DFT results

1. Hf2Ti3NbN6 (space group #187): PET-OMAD-S (machine-learned potential) isotropic shear modulus μ (Hill approximation) 143.1 GPa, Young's modulus E in the Hill approximation 362.0 GPa, elastic stiffness constant C11 467.3 GPa, elastic stiffness constant C12 157.9 GPa, elastic stiffness constant C13 137.3 GPa, elastic stiffness constant C33 512.5 GPa
2. Al4NP3 (space group Amm2), +0.75% biaxial strain in the (001) plane: PET-OMAD-S (machine-learned potential) volume per atom 18 Å³/atom
3. PbSiC (space group #164): HSE12s theoretical band-gap energy 0.0 eV
4. BaSr2CaSe4 (space group Cmmm): PET-OMat-S+D3(BJ) (machine-learned potential) isotropic shear modulus μ (Hill approximation) 27.80 GPa, Young's modulus E in the Hill approximation 69.25 GPa, ω_max(Γ) of the simulation cell 198.9 1/cm, E_mix (ref. Ba3CaSe4 and Sr3CaSe4, both Cmmm) -3.309 meV/atom, Poisson's ratio (Voigt–Reuss–Hill average) 0.246, longitudinal sound velocity vl (polycrystalline) 4.240 km s⁻¹